Computed values

Calculations on RbSrPaO4 in I4mm with DFT-r2SCAN yield a density of 6.08 g/cm3 and an atomization energy per atom of 6.08 eV per atom.